First-principles data

compound & symmetry & system & functional & D(E) averaged from about 0.4 eV below to about 0.4 eV above E$_{F}$ [states/eV per atom] \\
\hline
PtNi$_{3}$Ge$_{2}$ & P4mm & Pb on the Ge site (next to 5 Ni and 4 Pt), sublattice concentration 1/8 & GAM & 0.322 \\
B2 YIn & - & Hf on the Y site, sublattice concentration 1/16 & r²SCAN+D3(BJ)-ATM+SOC & 0.565 \\